The (001) surface of FePt3Ga (space group C2/c) (8.7 Å film) was studied in r²SCAN, where its DOS within ~0.2 eV of EF equals 0.533 states/eV per atom, its degree of spin polarisation around EF equals -23.46 % and its maximum spin magnetic moment on a single atom equals 3.539 μ_B.
Mg4La4Zn3CdIn4 (space group P-43m) was studied in r²SCAN, where its theoretical density equals 5.918 g/cm^3, its avg. NN distance rNN equals 3.164 Å, its cell parameter a equals 7.360 Å, its average distance between Zn and its 8 nearest neighbours equals 3.175 Å and its average distance between Cd and its 8 nearest neighbours equals 3.223 Å.
P substituting for S (site 2 of 2) in Ag2In2S3Te (space group C2) (1 in 12) was studied in GGA-PBEsol (remark: doubtful: the moment doesn't fit the electron count, so bands are partly filled on this k-mesh), where its M_tot per cell equals 0.875 μ_B and its maximum spin magnetic moment on a single atom equals 0.188 μ_B.
TiRh5 (space group Cmmm) was studied in GGA-PBEsol (remark: without LO-TO splitting), where its top zone-centre optical mode equals 261 cm⁻¹.
Within GGA-PBEsol, a neutral Mn-on-Pt antisite (Mn_Pt) (site 3 of 5) in MnPt14Pd (space group P4/mmm) (32 atoms/cell) is found to have a DOS within ~0.4 eV of EF of 1.281 states/eV per atom, a degree of spin polarisation around EF of 12.17 %, a M_tot per cell of 12.44 μ_B and a maximum spin magnetic moment on a single atom of 3.741 μ_B.
ScPt3Al2 (space group P6_3/mmc) was studied in r²SCAN, where its ΔEf equals -1.25 eV per atom.
Within r2SCAN+SOC, a Pd substitutional on Rh (Pd_Rh) (next to 6 Sc and 2 Zr) in Sc5ZrRh6 (space group C2/m) (1/18 substitution) (remark: doubtful: it includes the strain energy of another functional's geometry) is found to have a substitutional energy of 0.45 eV.
A neutral Ni vacancy defect (Vac_Ni) (12-fold site) in Ni5InP (space group P4/mmm) (28 atoms/cell) was studied in HSE, where its DOS within ~0.4 eV of EF equals 0.197 states/eV per atom.
the (110) WRu3CoSi5 surface (space group P4mm) (d_slab = 6.2 Å) was studied in HSE, where its DOS within ~0.2 eV of EF equals 0.416 states/eV per atom.
Sn2BiTaO6 (space group R3) was studied in evGW0@r2SCAN, where its calculated maximum bandgap in the neighbourhood of the Fermi energy equals 3.496 eV and its calculated gap between the highest occupied and lowest unoccupied levels equals 3.496 eV.
An Au substitutional on Ni (Au_Ni) in HNiOCl (space group Cm) (1/9 substitution) was studied in HSE, where its calculated gap between the highest occupied and lowest unoccupied levels equals 2.027 eV, its M_tot per cell equals 17 μ_B and its maximum spin magnetic moment on a single atom equals 1.714 μ_B.
Within HISS+SOC, the (100) BaMgAgGe2 surface (space group I-4m2) (d_slab = 4.5 Å) is found to have a vacuum work function of 2.81 eV.
Zr2I2BrCl (space group P1) was studied in rVV10, where its incompressibility equals 26 GPa.
Within r²SCAN, a Bi substitutional on Sn (Bi_Sn) in ordered Sn0.125Si0.375Ge0.5 (space group Fmm2) (1/4 substitution) is found to have a substitutional energy of 1.13 eV.
ordered CdS0.2Se0.8 (space group I4/m) was studied in MACE-MPA-0 (machine-learned potential), where its volume equals 23.1 Å³ per atom.
the (001) D011 nickel trialuminide surface (d_slab = 7.2 Å) was studied in SevenNet-0 (machine-learned potential), where its surface energy γ equals 0.70 J/m^2.